Calculated properties

wz-AlN:Zn,Si with 8.33% Zn and 8.33% Si as percentages of all cation sites, (0001) film, equibiaxial strain +1%, one SQS realization, cell contents Al40Zn4Si4N48; DFT-r2SCAN (remark: the same calculation in r2SCAN+rVV10 missed its lab check); electromechanical coupling kt²: 7.1 %
lanthanum-doped wurtzite Al0.67Sc0.33N (16.7% of cation sites), (0001) film, equibiaxial strain -1%, one SQS realization, cell contents Al24Sc16La8N48; DFT-r2SCAN (remark: the same calculation in r2SCAN+rVV10 missed its lab check); electromechanical coupling kt²: 9.6 %
scandium-doped wurtzite GaN (37.5% of cation sites), stress-free, Ga30Sc18N48 SQS supercell, one configuration; DFT-HSE06 (remark: not checked against measurements); electromechanical coupling kt²: 10.5 %
lanthanum-doped wurtzite GaN (8.33% of cation sites), stress-free, Ga44La4N48 SQS supercell, one configuration; DFT-HSE06 (remark: not checked against measurements); electromechanical coupling kt²: 2.2 %